Computed values

Al2GaSr6 [Immm] by r2SCAN → nearest neighbours (Al–Al) 2.59 Å, nearest neighbours (Sr–Al) 3.35 Å, nearest neighbours (Sr–Ga) 3.47 Å